DFT results

Crystal	System	Theory	Remark	Result
a free-standing (111) film of 8 cation layers cut from polar orthorhombic (Pca21) Hf0.5Zr0.5O2	polar axis c, Hf and Zr in alternate planes, with 4 × (O replaced by 2 F) on each face per 45 Å² cell	r²SCAN+rVV10	not checked against measurements	mean bond length of F bound to 1 cation (at the polarization's positive face) 1.89 Å; mean Bader charge of F bound to 1 cation (at the polarization's positive face) -0.65 e; mean bond length of F bound to 2 cations (at the polarization's positive face) 2.16 Å; mean Bader charge of F bound to 2 cations (at the polarization's positive face) -0.75 e; mean bond length of F bound to 3 cations (at the polarization's positive face) 2.26 Å; mean Bader charge of F bound to 3 cations (at the polarization's positive face) -0.78 e
vacuum-separated HfO<sub>2</sub> (101) slab containing 5 cation planes and constructed from the tetragonal structure (space group P42/nmc)	indexed on a 3.6 × 3.6 × 5.2 Å cell, with 4 HF taken up on each face per 45 Å² cell	r²SCAN+rVV10	not checked against measurements; it may have no barrier to the lower form; sensitive to the arrangement of H; only metastable	mean bond length of F bound to 1 cation (at the face with the higher vacuum level) 2.00 Å; mean Bader charge of F bound to 1 cation (at the face with the higher vacuum level) -0.74 e; mean bond length of F bound to 2 cations (at the face with the higher vacuum level) 2.13 Å; mean Bader charge of F bound to 2 cations (at the face with the higher vacuum level) -0.77 e; mean bond length of F bound to 3 cations (at the face with the higher vacuum level) 2.31 Å; mean Bader charge of F bound to 3 cations (at the face with the higher vacuum level) -0.78 e